formula; symmetry; method; longitudinal e_max [C/m²]; maximum longitudinal piezoelectric strain constant [pC/N]; highest shear-mode piezoelectric charge coefficient [pC/N]; magnitude of the hydrostatic piezoelectric strain constant [pC/N]; maximum longitudinal piezoelectric voltage coefficient g_33* [mV m/N]; largest squared thickness coupling factor [%]
CaSi7N10; Pc; DFT (r2SCAN); 1.55; 9.6; 25.6; 4.5; 71.2; 7.6